DFT (PBEsol) predicts that a neutral Ge vacancy (V_Ge) (site 1 of 2) in ZnMgGe2O6 (#146) (40-atom cell, μ_i = μ_i(pure element)) has a defect formation energy of 10.63 eV. r2SCAN meta-GGA predicts that a (110)-oriented surface of Co3IrRu (#107) (7.4 Å slab) has a magnetic moment of 1.34 μB per atom. SevenNet-l3i5 (machine-learned potential) gives Rb3NaO12 (I-42m) a Hill-averaged shear modulus G_H of 5.76 GPa, a Hill-averaged Young's modulus of 15.36 GPa, a Γ-point frequency of the computational cell's topmost phonon branch of 1008 1/cm and an enthalpy of mixing ΔH_mix from the I4/mcm end members NaO3 and RbO3 of 5.122 meV atom⁻¹. PBE+D3(BJ) gives ZrHf2S6 (#12) a direction-averaged hole mass m_h (harmonic mean) of 0.647 m_e, a Hill-averaged shear modulus G_H of 28.10 GPa and a Hill-averaged Young's modulus of 68.06 GPa.